Task: estimate the PBEsol ΔSCF on r²SCAN+rVV10 geometries result for a surface Ir atom (bonded to 9 Ir, and to C of the adsorbate; level with the adsorbate-free surface's top heavy atom) beside the adsorbed product of the step C5H5* → C5H4* + H* (earlier: Cp is adsorbed alone) on bare Ir(111) (coverage 0.98 per nm²) (remark: its lab check passed, but had no case like this; the product may have lower forms).
Answer: core-level Ir 4f7/2 binding energy (from the Fermi level, calibrated to one measured line) 60.63 eV and core-level Ir 4f7/2 binding-energy shift (relative to the substrate's own line) -0.18 eV